Computed values

Task: estimate the r2SCAN+U result for In3V2F9 in R-3c.
Answer: formation energy -2.5 eV/atom

Q: What does r2SCAN meta-GGA give for monoclinic Pd2AuGa8 in C2/m, no. 12?
A: The states at the Fermi level is 0.18 per eV per atom.

Task: estimate the r2SCAN meta-GGA result for cubic HoCr2Al20 in Fd-3m, no. 227.
Answer: states at the Fermi level 0.42 per eV per atom

Q: What does r2SCAN meta-GGA give for Pd6AuSb in P4/mmm?
A: The field gradient Vzz (Sb) is -0.48 ×10²¹ V/m², the field gradient's asymmetry (Sb) is 0.00, the quadrupole coupling size (Sb) is 6.34 MHz and the highest NQR line (Sb) is 1.90 MHz.

Task: estimate the r2SCAN+rVV10 result for Sr2Pd4Bi3Sb in P-4m2.
Answer: quadrupole coupling size (Sb) 182 MHz and highest NQR line (Sb) 54.7 MHz

Q: What does r2SCAN+rVV10 give for monoclinic Rb3U2NpS6 in C2/m, no. 12?
A: The mean Bader basin volume (Rb) is 27.6 Å³, the mean Bader basin volume (U) is 21.7 Å³, the mean Bader basin volume (Np) is 21.6 Å³ and the mean Bader basin volume (S) is 32.2 Å³.

Q: What does r2SCAN meta-GGA give for cubic CaLaAu2 in Fm-3m, no. 225?
A: The states at the Fermi level per eV per atom of its element (Ca 3d) is 0.42, the states at the Fermi level per eV per atom of its element (La 5d) is 1.07, the states at the Fermi level per eV per atom of its element (La 4f) is 0.15 and the states at the Fermi level per eV per atom of its element (Au 5d) is 0.075.

Q: What does r2SCAN meta-GGA give for Zr5AgPb3 in P63/mcm?
A: The states at Fermi level with spin-orbit coupling is 0.82 per eV per atom.

Q: What does r2SCAN+rVV10 give for Ge3(BF4)F5 in P21/c?
A: The electron mass (along b) is 4.8 m_e, the electron mass (at 14° from the normal to the ab plane) is 5.1 m_e and the electron mass (at 14° from a) is 8.2 m_e.

Task: estimate the r2SCAN meta-GGA result for triclinic samarium borate.
Answer: shear modulus 46.3 GPa, Young's modulus 118 GPa, Poisson ratio 0.27, density 5.91 g/cm³, hydrostatic bulk modulus 41.0 GPa and universal anisotropy index 8.5

Task: estimate the r2SCAN meta-GGA result for tetragonal MgCrPt6 in P4/mmm, no. 123.
Answer: largest spin moment within a sphere 3.08 μB

Q: What does r2SCAN meta-GGA give for cubic CrMnRuGe in F-43m, no. 216?
A: The unscreened plasma energy of free electrons is 3.77 eV, the lowest plasmon is 19.23 eV, the sunlight absorbed by an opaque piece is 52 %, the daylight through a 10 nm film is 22 % and the mean interband ε2 from 800 to 2500 nm is 12.